Within SCAN, ordered W0.5Mo0.5O3 (C2/m) is found to have an energy relative to the Cmm2 (form 1) structure of 63.64 meV/atom.